First-principles data

| Formula | Case | Functional | Remark | lg of the substrate-to-substrate uptake rate ratio, Ru(0001) divided by Si$_3$N$_4$, T = 150 °C | lg of the substrate-to-substrate uptake rate ratio, Ru(0001) divided by Si$_3$N$_4$, T = 250 °C | lg of the substrate-to-substrate uptake rate ratio, Ru(0001) divided by Si$_3$N$_4$, T = 350 °C |
|---|---|---|---|---|---|---|
| bare Ru(0001) versus amorphous Si3N4 with 4.3 NH2 and 4.3 NH per nm² | initial uptake of tris(acetylacetonato)ruthenium with no inhibitor, precursor at 10 Pa | transition-state theory on r2SCAN+rVV10 (no better than guessing on published processes) | this method missed its lab check on sticking probabilities; first steps on ideal surfaces, not a film's selectivity; one patch of a glass that a learned potential made; the slab has a lower form; this approach missed its lab check on selectivity; uptake on Ru(0001) may be too high | 14.2 | 13.0 | 12.1 |